## CsTl3Sn4TeS5 (space group P21, #4), (20-1) facet
r2SCAN+rVV10 results
surface energy γ: 0.32 J m⁻²

## Th2GeO6 (space group Ccce, #68)
HSE results
calculated smallest valence-to-conduction band separation at the same k-point: 6.15 eV
D_calc: 8.82 g/cm³
E_hull (compound itself excluded from the hull): 33 meV atom⁻¹

## W2Si3As3S4 (space group P-3, #147)
HSE results
calculated smallest valence-to-conduction band separation at the same k-point: 1.42 eV

## MgWO4 (space group C2/m, #12)
r²SCAN results
shear modulus G: 28 GPa
Young's modulus: 76 GPa

## La2Ti4O11 (space group R3c)
HSE06, on the structure from r2SCAN results
high-frequency dielectric constant (HSE06): 5.36

## ordered Mg0.5Zn0.5Br2 (space group Cmcm, #63), (110) facet
r²SCAN results
IP: 7.26 eV

## K2NiO2 (space group I4/mmm, #139)
r2SCAN+U results
frequency of the softest optical mode at the Brillouin-zone center: 87 cm^-1
frequency of the highest optical mode at q = 0 neglecting LO–TO splitting: 832 cm^-1

## Cd6InSb4I3 (space group R3, #146), temperature: 300, grain: 50
r2SCAN+rVV10 results
c-axis phonon thermal conductivity κ_ph at room temperature (Boltzmann transport equation, r²SCAN meta-GGA): 0.60 W/(m·K)